r2SCAN gives a free-standing 1.12 nm thick (110) film of HfN [Fm-3m] (7 atomic layers) (remark: magnetic here, unlike the bulk, perhaps spuriously) a largest atomic magnetic moment of 0.36 μB, a lowest atomic magnetic moment (negative if opposed to the largest) of -0.01 μB and a net sum of the atomic magnetic moments (per 14-atom cell) of 0.75 μB.